{"formula": "zircon-type HfSiO4", "case": "vacancy–Ti complex (V_Si–Ti_Hf), most stable configuration of each charge state", "xc": "HSE06", "remark": "the supercell may bias an open shell's anisotropy; not checked against measurements", "change in charged-state formation energy at EF = VBM, q = -3, hydrostatic ΔV/V = -1.5% [meV]": 132, "change in charged-state formation energy at EF = VBM, q = -3, hydrostatic ΔV/V = +1.5% [meV]": -180, "ΔE_form (-2% biaxial strain, (001) plane, q = -3, EF at VBM) [meV]": 12, "ΔE_form (+2% biaxial strain, (001) plane, q = -3, EF at VBM) [meV]": -252, "change in defect formation energy at -1% strain under uniaxial stress along [100] for charge state -3, most favorable orientation, Fermi level at the VBM [meV]": 9, "change in defect formation energy at +1% strain under uniaxial stress along [100] for charge state -3, most favorable orientation, Fermi level at the VBM [meV]": -49}
{"formula": "baddeleyite-type HfO2", "case": "Si–Nb complex (Si_Hf–Nb_Hf), most stable configuration of each charge state", "xc": "HSE06", "remark": "the supercell may bias an open shell's anisotropy; not checked against measurements", "change in charged-state formation energy at EF = VBM, q = -1, hydrostatic ΔV/V = -1.5% [meV]": -84, "change in charged-state formation energy at EF = VBM, q = -1, hydrostatic ΔV/V = +1.5% [meV]": 104, "ΔE_form (-2% biaxial strain, (001) plane, q = -1, EF at VBM) [meV]": -470, "ΔE_form (+2% biaxial strain, (001) plane, q = -1, EF at VBM) [meV]": 372, "change in defect formation energy at -1% strain under uniaxial stress along [100], charge state -1, Fermi level at the VBM [meV]": 2, "change in defect formation energy at +1% strain under uniaxial stress along [100], charge state -1, Fermi level at the VBM [meV]": 4}
{"formula": "rock-salt ZrN", "sg": "Fm-3m, cubic", "case": "Fe substituting for Zr (Fe_Zr)", "xc": "PBEsol", "remark": "not checked against measurements", "ΔE^f (hydrostatic, ΔV/V0 = -1.5%) [meV]": -90, "ΔE^f (hydrostatic, ΔV/V0 = +1.5%) [meV]": 78, "change in defect formation energy at -2% biaxial strain in the (001) plane [meV]": -268, "ΔEf at -1% strain under uniaxial stress along [100] [meV]": -50, "ΔEf at +1% strain under uniaxial stress along [100] [meV]": 24}
{"formula": "α-Al2O3", "case": "Si–Mg complex (Si_Al–Mg_Al), most stable configuration of each charge state", "xc": "HSE06", "remark": "the supercell may bias an open shell's anisotropy; not checked against measurements", "change in charged-state formation energy at EF = VBM, q = +1, hydrostatic ΔV/V = -1.5% [meV]": 62, "change in charged-state formation energy at EF = VBM, q = +1, hydrostatic ΔV/V = +1.5% [meV]": -64, "ΔE_form (-2% biaxial strain, (001) plane, q = +1, EF at VBM) [meV]": 196, "ΔE_form (+2% biaxial strain, (001) plane, q = +1, EF at VBM) [meV]": -20, "change in defect formation energy at -1% strain under uniaxial stress along [100] for charge state +1, most favorable orientation, Fermi level at the VBM [meV]": 30, "change in defect formation energy at +1% strain under uniaxial stress along [100] for charge state +1, most favorable orientation, Fermi level at the VBM [meV]": -4}
{"formula": "ZnSe", "case": "As substituting for Se (As_Se), most stable configuration of each charge state", "xc": "HSE06", "remark": "the spin is unsure; not checked against measurements", "change in charged-state formation energy at EF = VBM, q = +1, hydrostatic ΔV/V = -1.5% [meV]": 114, "change in charged-state formation energy at EF = VBM, q = +1, hydrostatic ΔV/V = +1.5% [meV]": -118, "ΔEf at -2% biaxial strain in the (001) plane, lowest-energy defect orientation, q = +1, EF = E_VBM [meV]": 17, "ΔEf at +2% biaxial strain in the (001) plane, lowest-energy defect orientation, q = +1, EF = E_VBM [meV]": -117, "change in defect formation energy at -1% strain under uniaxial stress along [110] for charge state +1, most favorable orientation, Fermi level at the VBM [meV]": 4, "change in defect formation energy at +1% strain under uniaxial stress along [110] for charge state +1, most favorable orientation, Fermi level at the VBM [meV]": -31}
{"formula": "4H-SiC", "case": "C–Al complex (C_i–Al_Si), most stable configuration of each charge state", "xc": "HSE06", "remark": "not checked against measurements", "change in charged-state formation energy at EF = VBM, q = -1, hydrostatic ΔV/V = -1.5% [meV]": 312, "change in charged-state formation energy at EF = VBM, q = -1, hydrostatic ΔV/V = +1.5% [meV]": -306, "ΔE_form (-2% biaxial strain, (001) plane, q = -1, EF at VBM) [meV]": 717, "ΔE_form (+2% biaxial strain, (001) plane, q = -1, EF at VBM) [meV]": -949, "change in defect formation energy at -1% strain under uniaxial stress along [100] for charge state -1, most favorable orientation, Fermi level at the VBM [meV]": 39, "change in defect formation energy at +1% strain under uniaxial stress along [100] for charge state -1, most favorable orientation, Fermi level at the VBM [meV]": -299}
{"formula": "wurtzite GaN", "sg": "P63mc", "case": "Sn on Ga's site next to Zn on Ga's site, in its lowest form at each charge", "xc": "HSE06", "remark": "not checked against measurements", "hydrostatic strain-induced shift in formation energy for charge state q = 0 at ΔV/V = -1.5% [meV]": 151, "hydrostatic strain-induced shift in formation energy for charge state q = 0 at ΔV/V = +1.5% [meV]": -147, "strain-induced shift in formation energy under -2% in-plane biaxial strain on (001), charge state q = 0 [meV]": 313, "strain-induced shift in formation energy under +2% in-plane biaxial strain on (001), charge state q = 0 [meV]": -310, "change in defect formation energy at -1% strain under uniaxial stress along [100] for charge state 0, most favorable orientation [meV]": 52, "change in defect formation energy at +1% strain under uniaxial stress along [100] for charge state 0, most favorable orientation [meV]": -55}
{"formula": "diamond (C)", "case": "Mo substitutional (Mo_C), most stable configuration of each charge state", "xc": "HSE06", "hydrostatic strain-induced shift in formation energy for charge state q = 0 at ΔV/V = -1.5% [meV]": 627, "hydrostatic strain-induced shift in formation energy for charge state q = 0 at ΔV/V = +1.5% [meV]": -612, "change in defect formation energy at -2% biaxial strain in the (001) plane, most favorable orientation, charge state 0 [meV]": 1464, "change in defect formation energy at +2% biaxial strain in the (001) plane, most favorable orientation, charge state 0 [meV]": -1439, "change in defect formation energy at -1% strain under uniaxial stress along [110] for charge state 0, most favorable orientation [meV]": 355, "change in defect formation energy at +1% strain under uniaxial stress along [110] for charge state 0, most favorable orientation [meV]": -362}
{"formula": "cubic BAs", "sg": "F-43m", "case": "Cr on B's site, in its lowest form at each charge", "xc": "HSE06", "remark": "not checked against measurements", "hydrostatic strain-induced shift in formation energy for charge state q = 0 at ΔV/V = -1.5% [meV]": 220, "hydrostatic strain-induced shift in formation energy for charge state q = 0 at ΔV/V = +1.5% [meV]": -216, "change in defect formation energy at -2% biaxial strain in the (001) plane, most favorable orientation, charge state 0 [meV]": 312, "change in defect formation energy at +2% biaxial strain in the (001) plane, most favorable orientation, charge state 0 [meV]": -561, "change in defect formation energy at -1% strain under uniaxial stress along [110] for charge state 0, most favorable orientation [meV]": 62, "change in defect formation energy at +1% strain under uniaxial stress along [110] for charge state 0, most favorable orientation [meV]": -206}
{"formula": "MgO", "case": "Ga–B complex (Ga_Mg–B_Mg), most stable configuration of each charge state", "xc": "HSE06", "remark": "not checked against measurements", "change in charged-state formation energy at EF = VBM, q = +2, hydrostatic ΔV/V = -1.5% [meV]": 41, "change in charged-state formation energy at EF = VBM, q = +2, hydrostatic ΔV/V = +1.5% [meV]": -45, "ΔEf at -2% biaxial strain in the (001) plane, lowest-energy defect orientation, q = +2, EF = E_VBM [meV]": 112, "ΔEf at +2% biaxial strain in the (001) plane, lowest-energy defect orientation, q = +2, EF = E_VBM [meV]": -76, "change in defect formation energy at -1% strain under uniaxial stress along [110] for charge state +2, most favorable orientation, Fermi level at the VBM [meV]": 44, "change in defect formation energy at +1% strain under uniaxial stress along [110] for charge state +2, most favorable orientation, Fermi level at the VBM [meV]": 45}
{"formula": "monoclinic ZrO2", "sg": "P21/c", "case": "La on Zr's site next to Nb on Zr's site, in its lowest form at each charge", "xc": "HSE06", "remark": "the pair may not be bound; the supercell may bias an open shell's anisotropy; not checked against measurements", "change in charged-state formation energy at EF = VBM, q = -2, hydrostatic ΔV/V = -1.5% [meV]": 284, "change in charged-state formation energy at EF = VBM, q = -2, hydrostatic ΔV/V = +1.5% [meV]": -270, "ΔE_form (+2% biaxial strain, (001) plane, q = -2, EF at VBM) [meV]": -613, "change in defect formation energy at -1% strain under uniaxial stress along [100], charge state -2, Fermi level at the VBM [meV]": 151, "change in defect formation energy at +1% strain under uniaxial stress along [100], charge state -2, Fermi level at the VBM [meV]": -157}
{"formula": "A-La2O3", "case": "Sr–Hf complex (Sr_La–Hf_La), most stable configuration of each charge state", "xc": "HSE06", "remark": "not checked against measurements", "hydrostatic strain-induced shift in formation energy for charge state q = 0 at ΔV/V = -1.5% [meV]": -3, "hydrostatic strain-induced shift in formation energy for charge state q = 0 at ΔV/V = +1.5% [meV]": -20, "strain-induced shift in formation energy under -2% in-plane biaxial strain on (001), charge state q = 0 [meV]": -279, "strain-induced shift in formation energy under +2% in-plane biaxial strain on (001), charge state q = 0 [meV]": 131, "change in defect formation energy at -1% strain under uniaxial stress along [100] for charge state 0, most favorable orientation [meV]": -43, "change in defect formation energy at +1% strain under uniaxial stress along [100] for charge state 0, most favorable orientation [meV]": 0}
{"formula": "zinc-blende InP", "sg": "F-43m", "case": "Be on In's site next to Se on P's site, in its lowest form at each charge", "xc": "HSE06", "hydrostatic strain-induced shift in formation energy for charge state q = 0 at ΔV/V = -1.5% [meV]": -118, "hydrostatic strain-induced shift in formation energy for charge state q = 0 at ΔV/V = +1.5% [meV]": 111, "change in defect formation energy at -2% biaxial strain in the (001) plane, most favorable orientation, charge state 0 [meV]": -149, "change in defect formation energy at +2% biaxial strain in the (001) plane, most favorable orientation, charge state 0 [meV]": 135, "change in defect formation energy at -1% strain under uniaxial stress along [110] for charge state 0, most favorable orientation [meV]": -41, "change in defect formation energy at +1% strain under uniaxial stress along [110] for charge state 0, most favorable orientation [meV]": 29}
{"formula": "β-Ga2O3", "sg": "C2/m, monoclinic", "case": "Zr–N complex (Zr_Ga–N_O), most stable configuration of each charge state", "xc": "HSE06", "remark": "the pair may not be bound; not checked against measurements", "change in charged-state formation energy at EF = VBM, q = +2, hydrostatic ΔV/V = -1.5% [meV]": 185, "change in charged-state formation energy at EF = VBM, q = +2, hydrostatic ΔV/V = +1.5% [meV]": -185, "ΔE_form (-2% biaxial strain, (001) plane, q = +2, EF at VBM) [meV]": 713, "ΔE_form (+2% biaxial strain, (001) plane, q = +2, EF at VBM) [meV]": -481, "change in defect formation energy at -1% strain under uniaxial stress along [100], charge state +2, Fermi level at the VBM [meV]": 132, "change in defect formation energy at +1% strain under uniaxial stress along [100], charge state +2, Fermi level at the VBM [meV]": -124}
{"formula": "GaP", "case": "Sn substituting for P (Sn_P), most stable configuration of each charge state", "xc": "HSE06", "remark": "the spin is unsure; not checked against measurements", "change in charged-state formation energy at EF = VBM, q = +1, hydrostatic ΔV/V = -1.5% [meV]": 139, "change in charged-state formation energy at EF = VBM, q = +1, hydrostatic ΔV/V = +1.5% [meV]": -136, "ΔEf at -2% biaxial strain in the (001) plane, lowest-energy defect orientation, q = +1, EF = E_VBM [meV]": 172, "ΔEf at +2% biaxial strain in the (001) plane, lowest-energy defect orientation, q = +1, EF = E_VBM [meV]": -129, "change in defect formation energy at -1% strain under uniaxial stress along [110] for charge state +1, most favorable orientation, Fermi level at the VBM [meV]": 84, "change in defect formation energy at +1% strain under uniaxial stress along [110] for charge state +1, most favorable orientation, Fermi level at the VBM [meV]": -57}
{"formula": "α-quartz SiO2", "case": "Cu–Sn complex (Cu_i–Sn_Si), most stable configuration of each charge state", "xc": "HSE06", "remark": "not checked against measurements", "change in charged-state formation energy at EF = VBM, q = +1, hydrostatic ΔV/V = -1.5% [meV]": 72, "change in charged-state formation energy at EF = VBM, q = +1, hydrostatic ΔV/V = +1.5% [meV]": -62, "ΔE_form (-2% biaxial strain, (001) plane, q = +1, EF at VBM) [meV]": 214, "ΔE_form (+2% biaxial strain, (001) plane, q = +1, EF at VBM) [meV]": -164, "change in defect formation energy at -1% strain under uniaxial stress along [100] for charge state +1, most favorable orientation, Fermi level at the VBM [meV]": 4, "change in defect formation energy at +1% strain under uniaxial stress along [100] for charge state +1, most favorable orientation, Fermi level at the VBM [meV]": -72}
{"formula": "Si2N2O", "sg": "Cmc21", "case": "P on Si's site next to interstitial H, in its lowest form at each charge", "xc": "HSE06", "remark": "not checked against measurements", "change in charged-state formation energy at EF = VBM, q = -2, hydrostatic ΔV/V = -1.5% [meV]": 239, "change in charged-state formation energy at EF = VBM, q = -2, hydrostatic ΔV/V = +1.5% [meV]": -218, "ΔE_form (-2% biaxial strain, (001) plane, q = -2, EF at VBM) [meV]": 540, "ΔE_form (+2% biaxial strain, (001) plane, q = -2, EF at VBM) [meV]": -432, "change in defect formation energy at -1% strain under uniaxial stress along [100], charge state -2, Fermi level at the VBM [meV]": 99, "change in defect formation energy at +1% strain under uniaxial stress along [100], charge state -2, Fermi level at the VBM [meV]": -114}
{"formula": "alpha-quartz GeO2", "sg": "P3121", "case": "F on O's site next to Y on Ge's site, in its lowest form at each charge", "xc": "HSE06", "remark": "the supercell may bias an open shell's anisotropy; not checked against measurements", "change in charged-state formation energy at EF = VBM, q = +1, hydrostatic ΔV/V = -1.5% [meV]": 47, "change in charged-state formation energy at EF = VBM, q = +1, hydrostatic ΔV/V = +1.5% [meV]": -50, "ΔE_form (-2% biaxial strain, (001) plane, q = +1, EF at VBM) [meV]": 140, "ΔE_form (+2% biaxial strain, (001) plane, q = +1, EF at VBM) [meV]": -124, "change in defect formation energy at -1% strain under uniaxial stress along [100] for charge state +1, most favorable orientation, Fermi level at the VBM [meV]": -26, "change in defect formation energy at +1% strain under uniaxial stress along [100] for charge state +1, most favorable orientation, Fermi level at the VBM [meV]": -62}
{"formula": "cuprite (Cu2O)", "case": "vacancy–Mg complex (V_Cu–Mg_Cu), most stable configuration of each charge state", "xc": "HSE06", "remark": "not checked against measurements", "hydrostatic strain-induced shift in formation energy for charge state q = 0 at ΔV/V = -1.5% [meV]": -209, "hydrostatic strain-induced shift in formation energy for charge state q = 0 at ΔV/V = +1.5% [meV]": 185, "change in defect formation energy at -2% biaxial strain in the (001) plane, most favorable orientation, charge state 0 [meV]": -215, "change in defect formation energy at +2% biaxial strain in the (001) plane, most favorable orientation, charge state 0 [meV]": 19, "change in defect formation energy at -1% strain under uniaxial stress along [110] for charge state 0, most favorable orientation [meV]": -68, "change in defect formation energy at +1% strain under uniaxial stress along [110] for charge state 0, most favorable orientation [meV]": 4}
{"formula": "diamond cubic Si", "sg": "Fd-3m", "case": "Au on Si's site next to In on Si's site, in its lowest form at each charge", "xc": "HSE06", "change in charged-state formation energy at EF = VBM, q = +1, hydrostatic ΔV/V = -1.5% [meV]": 133, "change in charged-state formation energy at EF = VBM, q = +1, hydrostatic ΔV/V = +1.5% [meV]": -131, "ΔEf at -2% biaxial strain in the (001) plane, lowest-energy defect orientation, q = +1, EF = E_VBM [meV]": 187, "ΔEf at +2% biaxial strain in the (001) plane, lowest-energy defect orientation, q = +1, EF = E_VBM [meV]": -152, "change in defect formation energy at -1% strain under uniaxial stress along [110] for charge state +1, most favorable orientation, Fermi level at the VBM [meV]": 77, "change in defect formation energy at +1% strain under uniaxial stress along [110] for charge state +1, most favorable orientation, Fermi level at the VBM [meV]": -91}
{"formula": "ordered Hf0.5Zr0.5O2", "sg": "Pc, monoclinic", "case": "Ga–C complex (Ga_Hf–C_O), ordered phase of the alloy, minimum-energy defect configuration at each q", "xc": "HSE06", "remark": "not checked against measurements", "change in charged-state formation energy at EF = VBM, q = -3, hydrostatic ΔV/V = -1.5% [meV]": 206, "change in charged-state formation energy at EF = VBM, q = -3, hydrostatic ΔV/V = +1.5% [meV]": -193, "ΔE_form (-2% biaxial strain, (001) plane, q = -3, EF at VBM) [meV]": 219, "ΔE_form (+2% biaxial strain, (001) plane, q = -3, EF at VBM) [meV]": -285, "change in defect formation energy at -1% strain under uniaxial stress along [100], charge state -3, Fermi level at the VBM [meV]": -35, "change in defect formation energy at +1% strain under uniaxial stress along [100], charge state -3, Fermi level at the VBM [meV]": 28}
{"formula": "zinc-blende GaAs", "sg": "F-43m", "case": "interstitial Pt, in its lowest form at each charge", "xc": "HSE06", "change in charged-state formation energy at EF = VBM, q = +1, hydrostatic ΔV/V = -1.5% [meV]": 140, "change in charged-state formation energy at EF = VBM, q = +1, hydrostatic ΔV/V = +1.5% [meV]": -134, "ΔEf at -2% biaxial strain in the (001) plane, lowest-energy defect orientation, q = +1, EF = E_VBM [meV]": 252, "ΔEf at +2% biaxial strain in the (001) plane, lowest-energy defect orientation, q = +1, EF = E_VBM [meV]": -129, "change in defect formation energy at -1% strain under uniaxial stress along [110] for charge state +1, most favorable orientation, Fermi level at the VBM [meV]": 85, "change in defect formation energy at +1% strain under uniaxial stress along [110] for charge state +1, most favorable orientation, Fermi level at the VBM [meV]": -45}
{"formula": "Ge", "case": "As–As complex (As_Ge–As_Ge), most stable configuration of each charge state", "xc": "HSE06", "remark": "the pair may not be bound", "change in charged-state formation energy at EF = VBM, q = +2, hydrostatic ΔV/V = -1.5% [meV]": 40, "change in charged-state formation energy at EF = VBM, q = +2, hydrostatic ΔV/V = +1.5% [meV]": -39, "ΔEf at -2% biaxial strain in the (001) plane, lowest-energy defect orientation, q = +2, EF = E_VBM [meV]": 264, "ΔEf at +2% biaxial strain in the (001) plane, lowest-energy defect orientation, q = +2, EF = E_VBM [meV]": 281, "change in defect formation energy at -1% strain under uniaxial stress along [110] for charge state +2, most favorable orientation, Fermi level at the VBM [meV]": 152, "change in defect formation energy at +1% strain under uniaxial stress along [110] for charge state +2, most favorable orientation, Fermi level at the VBM [meV]": 69}
{"formula": "bcc Fe", "sg": "Im-3m, cubic", "case": "Rh substitutional (Rh_Fe)", "xc": "RPBE", "remark": "this method missed its lab check", "ΔE^f (hydrostatic, ΔV/V0 = -1.5%) [meV]": 109, "ΔE^f (hydrostatic, ΔV/V0 = +1.5%) [meV]": -105, "change in defect formation energy at -2% biaxial strain in the (110) plane [meV]": 179, "change in defect formation energy at +2% biaxial strain in the (110) plane [meV]": -143, "ΔEf at -1% strain under uniaxial stress along [100] [meV]": 22, "ΔEf at +1% strain under uniaxial stress along [100] [meV]": -21}
{"formula": "rutile SnO2", "sg": "P42/mnm, tetragonal", "case": "Mo substituting for Sn (Mo_Sn), most stable configuration of each charge state", "xc": "HSE06", "remark": "not checked against measurements", "change in charged-state formation energy at EF = VBM, q = +2, hydrostatic ΔV/V = -1.5% [meV]": -83, "change in charged-state formation energy at EF = VBM, q = +2, hydrostatic ΔV/V = +1.5% [meV]": 76, "ΔE_form (-2% biaxial strain, (001) plane, q = +2, EF at VBM) [meV]": -140, "ΔE_form (+2% biaxial strain, (001) plane, q = +2, EF at VBM) [meV]": 64, "change in defect formation energy at -1% strain under uniaxial stress along [100], charge state +2, Fermi level at the VBM [meV]": -17, "change in defect formation energy at +1% strain under uniaxial stress along [100], charge state +2, Fermi level at the VBM [meV]": 7}
{"formula": "ZrSiO4", "sg": "I41/amd", "case": "F on O's site next to a vacancy of Zr, in its lowest form at each charge", "xc": "HSE06", "remark": "not checked against measurements", "change in charged-state formation energy at EF = VBM, q = -3, hydrostatic ΔV/V = -1.5% [meV]": 198, "change in charged-state formation energy at EF = VBM, q = -3, hydrostatic ΔV/V = +1.5% [meV]": -240, "ΔE_form (-2% biaxial strain, (001) plane, q = -3, EF at VBM) [meV]": 105, "ΔE_form (+2% biaxial strain, (001) plane, q = -3, EF at VBM) [meV]": -351, "change in defect formation energy at -1% strain under uniaxial stress along [100] for charge state -3, most favorable orientation, Fermi level at the VBM [meV]": 30, "change in defect formation energy at +1% strain under uniaxial stress along [100] for charge state -3, most favorable orientation, Fermi level at the VBM [meV]": -82}
{"formula": "beta-Si3N4", "case": "C–C complex (C_Si–C_Si), most stable configuration of each charge state", "xc": "HSE06", "remark": "the pair may not be bound; not checked against measurements", "hydrostatic strain-induced shift in formation energy for charge state q = 0 at ΔV/V = -1.5% [meV]": -252, "hydrostatic strain-induced shift in formation energy for charge state q = 0 at ΔV/V = +1.5% [meV]": 223, "strain-induced shift in formation energy under -2% in-plane biaxial strain on (001), charge state q = 0 [meV]": -466, "strain-induced shift in formation energy under +2% in-plane biaxial strain on (001), charge state q = 0 [meV]": 277, "change in defect formation energy at -1% strain under uniaxial stress along [100] for charge state 0, most favorable orientation [meV]": -122, "change in defect formation energy at +1% strain under uniaxial stress along [100] for charge state 0, most favorable orientation [meV]": 6}
{"formula": "AlN", "case": "Y–C complex (Y_Al–C_N), most stable configuration of each charge state", "xc": "HSE06", "remark": "the pair may not be bound; not checked against measurements", "change in charged-state formation energy at EF = VBM, q = -1, hydrostatic ΔV/V = -1.5% [meV]": 323, "change in charged-state formation energy at EF = VBM, q = -1, hydrostatic ΔV/V = +1.5% [meV]": -317, "ΔE_form (-2% biaxial strain, (001) plane, q = -1, EF at VBM) [meV]": 1088, "ΔE_form (+2% biaxial strain, (001) plane, q = -1, EF at VBM) [meV]": -1096, "change in defect formation energy at -1% strain under uniaxial stress along [100] for charge state -1, most favorable orientation, Fermi level at the VBM [meV]": 195, "change in defect formation energy at +1% strain under uniaxial stress along [100] for charge state -1, most favorable orientation, Fermi level at the VBM [meV]": -200}